DFT results

clean p(2×2)-reconstructed Ge(100) surface with asymmetric (buckled) dimers after uptake of 6.3 N atoms/nm², 1.28 nm² surface cell; r2SCAN+rVV10 (remark: a rebuilt layer, which a real surface needn't reach); Bader charge before modification (mean), lifted surface Ge bonded to 3 added N 0.03 e; mean q<sub>Bader</sub>(Ge) after modification, lifted surface Ge bonded to 3 added N atoms 1.08 e